DFT results

transition-state theory on HSE06-D3(BJ)//r²SCAN+rVV10 run on a-Al2O3 with an OH site density of 7.2 sites/nm², reaction O-H* + Si(nPr)Cl3 → O-Si(nPr)Cl2* + HCl (Si(nPr)Cl3 = trichloro(propyl)silane), 1.11 nm² cell, gas at 10 Pa (remark: r2SCAN+rVV10 missed its lab check on sticking probabilities; one patch of a glass that a learned potential made; other bonds change too; the slab has a lower form) finished: log10 kr (reverse reaction, kr in s⁻¹) at 250 °C = 4.4, log10 of the reactive sticking coefficient at 250 °C = 0.0
transition-state theory on optB88-vdW//r²SCAN+rVV10 run on W (110), bare, reaction HfCp(NMe2)3 → C11H22HfN3* + H* (by C-H scission; HfCp(NMe2)3 = (cyclopentadienyl)tris(dimethylamido)hafnium) at a full inhibitor layer of N,N-dimethylaniline (bound by PhNMe2 → C8H10N* + ½ H2; 2.0 per nm²), 1.48 nm² cell, gas at 10 Pa (remark: not checked against measurements; a product has no bond to the surface, and might desorb; with estimated vibrations) finished: log10 kr (reverse reaction, kr in s⁻¹) at 250 °C = 5.5
transition-state theory on r²SCAN+rVV10 run on Ru (0001), bare, reaction Ru(EtCp)2 → C14H17Ru* + H* (by C-H scission; Ru(EtCp)2 = bis(ethylcyclopentadienyl)ruthenium) at a full inhibitor layer of hexamethyldisilazane (bound by SiMe3(NHSiMe3) → Si2C6H18N* + ½ H2; 1.9 per nm²), less one molecule per cell,, 1.57 nm² cell, gas at 10 Pa (remark: not checked against measurements; a higher saddle may lie on the way; other bonds change too; with estimated vibrations) finished: log10 kr (reverse reaction, kr in s⁻¹) at 250 °C = 6.0, log10 of the reactive sticking coefficient at 250 °C = 0.0
transition-state theory on optB88-vdW//r²SCAN+rVV10 run on Cu (111), bare, reaction Ta(NMe2)5 → C10H29N5Ta* + H* (by C-H scission; Ta(NMe2)5 = pentakis(dimethylamido)tantalum) at a full inhibitor layer of acetic acid (bound by AcOH → C2H3O2* + ½ H2; 6.7 per nm²), 1.48 nm² cell, gas at 10 Pa (remark: not checked against measurements; a higher saddle may lie on the way; a product has no bond to the surface, and might desorb; the inhibitors move aside, over an unknown barrier; with estimated vibrations) finished: log10 kr (reverse reaction, kr in s⁻¹) at 250 °C = 3.3
transition-state theory on optB88-vdW//r²SCAN+rVV10 run on Mo (110), bare, reaction Si(nPr)(OMe)3 → SiC5H13O2* + CH2O* + H* (in which further bonds part too; Si(nPr)(OMe)3 = trimethoxy(propyl)silane), 1.12 nm² cell, gas at 10 Pa (remark: r2SCAN+rVV10 missed its lab check on sticking probabilities; other bonds change too; with estimated vibrations) finished: log10 kr (reverse reaction, kr in s⁻¹) at 250 °C = -3.2
transition-state theory on optB88-vdW//r²SCAN+rVV10 run on a-Si3N4 slab terminated by NH2 (4.3 nm⁻²) and NH (4.3 nm⁻²), reaction [C4H10N]H* + RuO4 → [C4H10N]ORuO2(OH)* at a full inhibitor layer of butylamine (bound by BuNH2 → C4H11N*; 1.7 per nm²), 1.16 nm² cell, gas at 10 Pa (remark: not checked against measurements; its edge-sharing tetrahedra may be unusually reactive; its electronic state is in doubt; one patch of a glass that a learned potential made; the slab has a lower form; with estimated vibrations) finished: log10 kr (reverse reaction, kr in s⁻¹) at 250 °C = -3.0, log10 of the reactive sticking coefficient at 250 °C = -1.0
transition-state theory on ωB97M-V//r²SCAN+rVV10 run on a-HfO2 with an OH site density of 6.7 sites/nm², reaction O-H* + Hf(MeCp)2Me2 → O-Hf(MeCp)2Me* + CH4 (Hf(MeCp)2Me2 = dimethylbis(methylcyclopentadienyl)hafnium) at a full inhibitor layer of bis(dimethylamino)dimethylsilane (bound by SiMe2(NMe2)2 + H* → SiC4H12N* + C2H7N; 1.7 per nm²), 1.19 nm² cell, gas at 10 Pa (remark: not checked against measurements; one patch of a glass that a learned potential made; with estimated vibrations) finished: log10 kr (reverse reaction, kr in s⁻¹) at 250 °C = -16.2, Ea for desorption of the gaseous product (Arrhenius, 250 °C) = 0.27 eV, log10 k_des (k_des in s⁻¹) for the gaseous product at 250 °C = 10.4, log10 of the reactive sticking coefficient at 250 °C = -15.9
transition-state theory on ωB97M-V//r²SCAN+rVV10 run on amorphous WO3 with 4.1 OH per nm² (a model of tungsten's native oxide), carrying the product of O-H* + MoO2Cl2 → O-MoO2Cl* + HCl, reaction MoO2Cl* + H2 → MoHO2* + HCl, 1.46 nm² cell, gas at 10 Pa (remark: not checked against measurements; a lower path may exist; one patch of a glass that a learned potential made; the precursor's own reaction is doubtful) finished: log10 kr (reverse reaction, kr in s⁻¹) at 250 °C = 6.7
transition-state theory on optB88-vdW//r²SCAN+rVV10 run on Co (0001), bare, reaction MoCl5 → MoCl4* + Cl* at a full inhibitor layer of 3-hexyne (bound by hexyne → C6H9* + ½ H2; 3.4 per nm²), 1.47 nm² cell, gas at 10 Pa (remark: not checked against measurements; a product has no bond to the surface, and might desorb; each molecule is taken to wait as the bound ion; from a constrained structure, not a true saddle; with estimated vibrations) finished: log10 kr (reverse reaction, kr in s⁻¹) at 400 °C = 9.3
transition-state theory on optB88-vdW//r²SCAN+rVV10 run on a-SiO2 with an OH site density of 4.1 sites/nm², reaction [C4H9O3P]H* + HfI4 → [C4H9O3P]HfI3* + HI at a full inhibitor layer of butylphosphonic acid (bound by BuPO3H2 + OH* → PC4H10O3* + H2O; 3.4 per nm²), 1.45 nm² cell, gas at 10 Pa (remark: not checked against measurements; a chelated product may be lower; one patch of a glass that a learned potential made; the slab has a lower form; with estimated vibrations) finished: log10 kr (reverse reaction, kr in s⁻¹) at 250 °C = 10.4, Ea for desorption of the gaseous product (Arrhenius, 250 °C) = 0.68 eV, log10 k_des (k_des in s⁻¹) for the gaseous product at 250 °C = 9.6
transition-state theory on optB88-vdW//r²SCAN+rVV10 run on clean TiN (100) facet, reaction RuO4 → RuO3* + O* at a full inhibitor layer of ethanol (bound by EtOH → C2H5O* + ½ H2; 6.7 per nm²), 1.78 nm² cell, gas at 10 Pa (remark: not checked against measurements; a higher saddle may lie on the way; a surface atom is drawn up, over an unknown barrier; from a constrained structure, not a true saddle; with estimated vibrations) finished: log10 kr (reverse reaction, kr in s⁻¹) at 250 °C = 5.8, log10 of the reactive sticking coefficient at 250 °C = 0.0
transition-state theory on r²SCAN+rVV10 run on hydroxylated ZrO2(-111) in the monoclinic phase, with 4.5 bridging OH/nm², reaction O-H* + MoCl5 → O-MoCl4* + HCl, 1.33 nm² cell, gas at 10 Pa (remark: this method missed its lab check on sticking probabilities; a lower path may exist; with estimated vibrations) finished: log10 kr (reverse reaction, kr in s⁻¹) at 250 °C = 1.1, log10 of the reactive sticking coefficient at 250 °C = 0.0
transition-state theory on rev-vdW-DF2//r²SCAN+rVV10 run on bare C54-TiSi2(001), reaction MoO2Cl2 → MoO2Cl* + Cl* at a full inhibitor layer of butanal (bound by butanal → C4H7O* + H*; 3.8 per nm²), less one molecule per cell,, 1.57 nm² cell, gas at 10 Pa (remark: not checked against measurements; an unconfirmed saddle; other bonds change too; the inhibitors move aside, over an unknown barrier; the slab has a lower form; with estimated vibrations) finished: log10 kr (reverse reaction, kr in s⁻¹) at 400 °C = 2.7
transition-state theory on optB88-vdW//r²SCAN+rVV10 run on Cu2O(100) with 5.6×10¹⁴ cm⁻² bridging OH (copper native oxide model), reaction O-H* + MoOCl4 → O-MoOCl3* + HCl, 1.43 nm² cell, gas at 10 Pa (remark: r2SCAN+rVV10 missed its lab check on sticking probabilities; a spin crossing wasn't calculated; with estimated vibrations) finished: log10 kr (reverse reaction, kr in s⁻¹) at 250 °C = 11.6, log10 of the reactive sticking coefficient at 250 °C = 0.0
transition-state theory on rev-vdW-DF2//r²SCAN+rVV10 run on hydroxylated (0001) surface of wurtzite ZnO with 5.6 bridging OH groups per nm², reaction SiMe3(NMe2) → SiMe3* + NMe2* (SiMe3(NMe2) = (dimethylamino)trimethylsilane), 1.08 nm² cell, gas at 10 Pa (remark: this method missed its lab check on sticking probabilities; other bonds change too; the polar slab has an unscreened field; the saddle may be that of another motion) finished: log10 kr (reverse reaction, kr in s⁻¹) at 250 °C = -1.8
transition-state theory on r²SCAN+rVV10 run on a-Ta2O5 with an OH site density of 4.7 sites/nm², reaction O-H* + HfCp(OMe)3 → O-Hf(C5H5)(OMe)2* + MeOH (HfCp(OMe)3 = (cyclopentadienyl)trimethoxohafnium), 1.27 nm² cell, gas at 10 Pa (remark: this method missed its lab check on sticking probabilities; one patch of a glass that a learned potential made; the slab has a lower form; with estimated vibrations) finished: log10 kr (reverse reaction, kr in s⁻¹) at 250 °C = 9.5, log10 of the reactive sticking coefficient at 250 °C = 0.0
transition-state theory on optB88-vdW//r²SCAN+rVV10 run on Pt (111), bare, reaction MoCl5 → MoCl4* + Cl* at a full inhibitor layer of aniline (bound by aniline → aniline*; 1.8 per nm²), less one molecule per cell,, 1.67 nm² cell, gas at 10 Pa (remark: not checked against measurements; its electronic state is in doubt; with estimated vibrations) finished: log10 kr (reverse reaction, kr in s⁻¹) at 400 °C = 10.4